First-principles data

a-InGaZnO4 model prepared by cooling at 3 K/ps, Ga atom (neighbours O at 1.79, 1.84 and 1.86 Å; nearest metal Ga at 3.03 Å; 2.0 Å from the defect) at an O vacancy (charge +1; the missing O was bonded to 1 In and 2 Ga; nearest metals Ga at 1.8 Å, Ga at 2.0 Å, In at 2.5 Å, In at 3.2 Å and Ga at 3.7 Å) by HSE06 on r2SCAN geometries (remark: not checked against measurements; a learned potential made the glass; this method's Ga and In couplings were 30 to 70% too small in two measured radicals; the isotropic part lacks core polarization; this form is never the stable one in HSE06) -> A_iso(⁶⁹Ga) 511 MHz, principal value of A(⁶⁹Ga) with the smallest magnitude 470 MHz, principal ⁶⁹Ga hyperfine coupling constant of intermediate magnitude 472 MHz, largest-magnitude ⁶⁹Ga A-tensor principal component 591 MHz
amorphous ternary oxide containing gallium and zinc in a mole ratio of 5 to 1, Ga atom (neighbours O at 1.81, 1.87, 1.91 and 1.94 Å; nearest metal Ga at 3.11 Å; 2.3 Å from the defect) at interstitial H (charge 0; as H on metal; nearest metals Ga at 2.0 Å, Ga at 2.1 Å, Ga at 2.3 Å, Ga at 2.5 Å and Ga at 3.0 Å) by DFT-r2SCAN (remark: a learned potential made the glass; this method's Ga and In couplings were 30 to 70% too small in two measured radicals; the isotropic part lacks core polarization; this form is never the stable one in HSE06) -> A_iso(⁶⁹Ga) -69.1 MHz, principal value of A(⁶⁹Ga) with the smallest magnitude -66.8 MHz, principal ⁶⁹Ga hyperfine coupling constant of intermediate magnitude -68.6 MHz, largest-magnitude ⁶⁹Ga A-tensor principal component -72.0 MHz